Computed values

According to MACE-MPA-0 (machine-learned potential), ZnCdGaSc3O8 (space group R3m) has a bulk modulus B of 149 GPa.

At the PBE+U level, NaFeTlO3 (space group Fddd) shows a max. atomic spin moment ms of 4.220 μ_B.

According to PBE, WTaO4 (space group #31) (under 12 GPa) has a calculated electronic band gap of 0.00 eV.

According to PBEsol, WTiO4 (space group #14) (ε_[100] = -2%, uniaxial) has a mean density of states in a window of roughly ±0.4 eV centred on EF of 0.551 states/eV per atom.

According to PBE, ordered Sn0.5Si0.5Se2 (space group #65) has a mean density of states in a window of roughly ±0.2 eV centred on EF of 0.296 states/eV per atom.

At the PBEsol level, Ag2MgGeS4 (space group #42) shows an average volume per atom of 21.8 A^3/atom.

At the PBE+D3(BJ) level, Al4PAsSb2 (space group #8) shows an average volume per atom of 25.1 A^3/atom.

According to PBE+D3(BJ), defect chalcopyrite zinc indium telluride has an electron band mass of 0.09 m_0.